First-principles data

cubic Pu4As3P in #221 was studied in PBEsol, where its a equals 5.718 Å, its ρ_calc equals 10.94 g/cm³, its average nearest-neighbor distance ⟨dNN⟩ equals 2.859 Å, its shortest As nearest-neighbour distance equals 2.859 Å and its maximum distance from As to its first-shell neighbors equals 2.859 Å.
hexagonal InGaS3 in #169 was studied in PBEsol, where its average volume per atom equals 23.3 Å3/atom.